DFT results

compound; symmetry; functional; B0 [GPa]
monoclinic ZrPt₃Ge₂Si₂; Pm; MACE-MPA-0 (machine-learned potential); 122